## orthorhombic tin sesquisulfide (001)/cubic barium fluoride (111)
r2SCAN+rVV10 results
work of separation: 0.283 J/m^2
shortest distance across the interface: 2.33 Å
potential step due to the interface dipole: 0.701 eV

## tetragonal OsAl<sub>2</sub>(001) grown on cubic indium antimonide (100), fit 2
r2SCAN+rVV10 with HSE06 band edges results
ΔE<sub>v</sub> (OsAl<sub>2</sub> relative to InSb): -0.643 eV
ΔE<sub>c</sub> (OsAl<sub>2</sub> relative to InSb): 0.302 eV

## Fm-3m NdTe(100) on P63/mmc MoS2(0001)
r2SCAN+rVV10 results
remark: this method failed a lab check: work of separation
work of separation: 0.637 J/m^2

## tetragonal zirconia(101)/rhombohedral cesium oxide (0001)
r2SCAN+rVV10 results
work of separation: 0.318 J/m^2
shortest distance across the interface: 3.21 Å
potential step due to the interface dipole: 1.24 eV